Within DFT-r2SCAN, Mn3Si (Pm-3n) is found to have a net moment of 1.3 μB per atom.
Within DFT-PBEsol, VCo5Ga6 (Immm) ((010) in-plane biaxial strain of +1%) is found to have a net moment of 0.2 μB per atom.